First-principles data

Calculations on CuBi in Pmma with vdW-DF2 yield a calculated E_g of 0.00 eV. As measured, CuBi (NiAs type, P63/mmc) has a band gap of 0 eV (a metal, no gap). With HISS, we obtain for HfZrTi2S4Se4 in C2/m (at 3 GPa) a calculated direct gap E_g,dir of 0.586 eV.